First-principles data

DFT (r2SCAN) run on orthorhombic Hf4LaN6 (Cmcm) finished: interband ε2 (0.5 eV) = 11, interband ε2 (0.75 eV) = 16, interband ε2 (1 eV) = 8.9, interband ε2 (1.25 eV) = 5.7, interband ε2 (1.5 eV) = 1.7, interband ε2 (2 eV) = 0.80